Calculated properties

Formula  Symmetry  Functional  Magnetization M [Bohr magnetons per atom]
cubic V4FeS8  F-43m  r²SCAN  0.77
MnFe2Ni9  P-3m1  WC  1.19